Within vdW-DF-cx, Fe3Ni in No. 123 is found to have a density of states within about 0.2 eV of the Fermi level of 1.093 states/eV per atom, a spin polarisation near the Fermi level of -56.59 %, a largest spin moment on one atom of 2.630 μB and an energy relative to the R-3m structure of 13.44 meV/atom.
BeFe2Si in No. 225 was studied in OFR2, where its density of states within about 0.2 eV of the Fermi level equals 0.842 states/eV per atom, its mean Fermi velocity equals 3.687 10⁵ m/s, its spin polarisation near the Fermi level equals -60.72 % and its largest spin moment on one atom equals 0.604 μB.
Within rev-vdW-DF2, NbVI6 in No. 162 (uniaxial strain ∥ [11-20]: -0.75%) is found to have a density of states within about 0.2 eV of the Fermi level of 0.644 states/eV per atom, a spin polarisation near the Fermi level of 70.97 % and a largest spin moment on one atom of 2.111 μB.
Ag9Cu in No. 12 (under 16 GPa pressure) was studied in DFT (LDA), where its density of states within about 0.2 eV of the Fermi level equals 0.234 states/eV per atom.
ScRu2BP in No. 63 was studied in DFT (r2SCAN), where its density of states within about 0.2 eV of the Fermi level equals 0.449 states/eV per atom, its shear modulus (Hill average) equals 65.86 GPa, its Young's modulus (Hill average) equals 178.1 GPa, its Poisson's ratio (Hill average) equals 0.352, its longitudinal speed of sound in a polycrystal equals 6.531 km/s and its transverse speed of sound in a polycrystal equals 3.119 km/s.
Ag2CuAl4 in R3m (-3% biaxial strain in the (0001) plane) was studied in TASK, where its density of states within about 0.2 eV of the Fermi level equals 0.247 states/eV per atom.
Within DFT (LDA), ZrPt7 in No. 225 is found to have a density of states within about 0.2 eV of the Fermi level of 1.032 states/eV per atom.
W2Ru7Ir in No. 156 was studied in hybrid DFT (HSE06), where its density of states within about 0.2 eV of the Fermi level equals 0.641 states/eV per atom.
Y5SeP4 in R-3m was studied in hybrid DFT (HSE06), where its density of states within about 0.2 eV of the Fermi level equals 0.169 states/eV per atom.
Within DFT (PBEsol), RhCu7 in No. 10 is found to have a density of states within about 0.2 eV of the Fermi level of 0.500 states/eV per atom.
HfZn in P4/nmm was studied in DFT (r2SCAN), where its density of states within about 0.2 eV of the Fermi level equals 0.577 states/eV per atom and its mean Fermi velocity equals 4.076 10⁵ m/s.
Mg6Pd2AlGa in No. 25 (+1% [010] uniaxial strain, lateral dimensions fixed) was studied in LAK, where its density of states within about 0.2 eV of the Fermi level equals 0.335 states/eV per atom.
Within r2SCAN+rVV10, Nb2W2CN2 in Imm2 (on the lattice of Nb2Cr2CN2) is found to have a density of states within about 0.2 eV of the Fermi level of 0.317 states/eV per atom.
Within rev-vdW-DF2, PtNO2F6 in No. 65 (under 4 GPa pressure) is found to have a density of states within about 0.2 eV of the Fermi level of 0.660 states/eV per atom, a spin polarisation near the Fermi level of -62.75 % and a largest spin moment on one atom of 0.437 μB.
ZrRuCoMg in F-43m (on the lattice of ZrRuCoAl) was studied in AM05, where its density of states within about 0.2 eV of the Fermi level equals 0.744 states/eV per atom, its mean Fermi velocity equals 3.755 10⁵ m/s and its largest spin moment on one atom equals 0.000 μB.
Within r2SCAN-L, TiAu2Ga in No. 123 is found to have a density of states within about 0.2 eV of the Fermi level of 0.575 states/eV per atom, a mean Fermi velocity of 5.319 10⁵ m/s, a spin polarisation near the Fermi level of 8.13 % and a largest spin moment on one atom of 0.751 μB.